With DFT-PBEsol, we obtain for neutral Va_Zr in Ba1 O5 Si1 Zr1 in C2/c (supercell size: 32 atoms) a net spin moment of the cell of 4 μB and a largest spin moment on one atom of 0.978 μB.

With PBEsol+D3, we obtain for Sb_Te in Bi1 In1 Te1 in Pnma (1 out of 8) (remark: doubtful) a net spin moment of the cell of 0.312 μB and a largest spin moment on one atom of 0.084 μB.

Calculations on a vanadium-for-Y substitution in Ca1 O4 Y2 in Cmcm (1 out of 8) with DFT-PBEsol yield a net spin moment of the cell of 2 μB and a largest spin moment on one atom of 1.492 μB.

Calculations on La_W in O3 W1 in P4/nmm (1 out of 8) with SCAN+rVV10 yield a net spin moment of the cell of 3 μB and a largest spin moment on one atom of 0.850 μB.

With DFT (LDA), we obtain for Cd substituting for In (site 3 of 3) in In3GaSe4 in P-1 (1 in 12) (remark: doubtful) a net spin moment of the cell of 0.000 μB and a largest spin moment on one atom of 0.000 μB.

With DFT-HSE06, we obtain for Ni_Cd in Cd1 O1 in Fm-3m (1 out of 16) a net spin moment of the cell of 2 μB and a largest spin moment on one atom of 1.758 μB.

With HISS, we obtain for neutral O_i in Co3 Pd1 in P4/mmm (supercell size: 32 atoms) (remark: doubtful: the cells may be in different spin or electronic states, so their differences needn't come from the stated change) a net spin moment of the cell of 47.61 μB and a largest spin moment on one atom of 2.228 μB.

Calculations on Cd substituting for In (site 1 of 3) in In3GaAl3N7 in Cm (1 in 6) with DD-PBE0 (remark: doubtful) yield a net spin moment of the cell of 0.000 μB and a largest spin moment on one atom of 0.197 μB.

Calculations on F_O in Al2 C1 O1 in I-42d (1 out of 8) with DFT-r2SCAN (remark: doubtful) yield a net spin moment of the cell of 0.186 μB and a largest spin moment on one atom of 0.004 μB.

With DFT-HSE06, we obtain for neutral Va_Se in As1 Np1 Se1 in P4/nmm (supercell size: 24 atoms) a net spin moment of the cell of 32.23 μB and a largest spin moment on one atom of 3.655 μB.

Calculations on neutral Va_Al (site 2 of 2) in Al2 Bi1 Fe1 O6 in R3 (supercell size: 40 atoms) with DFT-r2SCAN (remark: not the ground state) yield a net spin moment of the cell of 17 μB and a largest spin moment on one atom of 4.007 μB.

With WC, we obtain for neutral Va_Br (next to 1 Ca and 2 Pb) in a sheet of Br6 Ca1 Pb2 (supercell size: 27 atoms) a net spin moment of the cell of 1 μB and a largest spin moment on one atom of 0.369 μB.

With r²SCAN+rVV10, we obtain for Ti_Ge in Bi4 Ge1 Te7 in P-3m1 (1 out of 4) (remark: doubtful: the moment doesn't fit the electron count, so bands are partly filled on this k-mesh) a net spin moment of the cell of 1.829 μB and a largest spin moment on one atom of 1.537 μB.

With LAK, we obtain for neutral I_Te in Br4 I2 K2 Te1 in I4/m (supercell size: 36 atoms) a net spin moment of the cell of 1 μB and a largest spin moment on one atom of 0.257 μB.

With DFT-PBEsol, we obtain for neutral Va_O (next to 1 Mn) in As1 Mn1 O8 Y2 in I-4m2 (supercell size: 36 atoms) (remark: doubtful: the moment doesn't fit the electron count, so bands are partly filled on this k-mesh) a net spin moment of the cell of 6.492 μB and a largest spin moment on one atom of 1.734 μB.

Calculations on Pb substituting for Al in Ag2AlBO4 in I-4 (1 in 4) with vdW-DF2 yield a net spin moment of the cell of 0.918 μB and a largest spin moment on one atom of 0.109 μB.

With DFT-PBEsol, we obtain for neutral Va_Zn in Co5 V1 Zn2 in I4/mmm (supercell size: 32 atoms) (remark: doubtful) a net spin moment of the cell of 0.937 μB.

Calculations on Zn_Mn in K2 Mn1 Se2 in Ibam (1 out of 6) with DFT-PBEsol (remark: not the ground state) yield a net spin moment of the cell of 25 μB and a largest spin moment on one atom of 4.216 μB.

Calculations on Lu_Mg in ringwoodite (Mg2SiO4) (1 out of 8) with DFT-r2SCAN yield a net spin moment of the cell of 1 μB.

Calculations on a neutral S vacancy (next to 1 Au and 3 Cr) in AuCr4GaS8 in F-43m (28-atom cell) with r²SCAN+rVV10 (remark: not the ground state; doubtful: the moment doesn't fit the electron count, so bands are partly filled on this k-mesh) yield a net spin moment of the cell of 25.49 μB and a largest spin moment on one atom of 3.214 μB.

Calculations on a neutral Fe-on-Ta antisite in Ba2FeTaO6 in Fm-3m (40-atom cell) with DFT-r2SCAN (remark: not the ground state) yield a net spin moment of the cell of 23 μB and a largest spin moment on one atom of 4.106 μB.

Calculations on a neutral Lu interstitial in Ra2LuSbO6 in Fm-3m (30-atom cell) with r²SCANh (remark: doubtful) yield a net spin moment of the cell of 1 μB.

With DFT-PBEsol, we obtain for H_O (site 4 of 5) in X1-La2SiO5 (1 out of 40) a net spin moment of the cell of 1 μB and a largest spin moment on one atom of 0.073 μB.

With DFT-r2SCAN, we obtain for neutral Va_U in O4 Rb2 U1 in I4/mmm (supercell size: 35 atoms) a net spin moment of the cell of 5.998 μB and a largest spin moment on one atom of 0.849 μB.